DFT results

Formula, Symmetry, System, Theory, Cd–O nearest-neighbour bond length for charge -2 [Å], "off-center distance of the Cd dopant, charge state -2 [Å]"
ZrSiO4, I41/amd, Cd on Si's site, r2SCAN, 1.97, 0.53